First-principles data

## Mg4CuZnGa2 in R-3m
GGA-PBEsol results
volume per atom: 17 Å^3/atom

## BaMoV2O8 in P-3m1
CHGNet 0.3.0 (machine-learned potential) results
volume per atom: 17 Å^3/atom